Simulation summary

We ran hybrid DFT (HSE06) on carbon substituting for silicon with added hydrogen close to the interface of SiO2 with the (0001) and (000-1) faces of 4H-SiC (d = 1.4 Å into 4H-SiC, interface 2: SiO2/C-face 4H-SiC(000-1)) (remark: one site in one model; a metastable level; includes a wider rearrangement of the stack; its depth differs with its charge; this method missed its lab check) and found that its transition level above valence band of 4H-SiC (+3/+2) is 1.14 eV.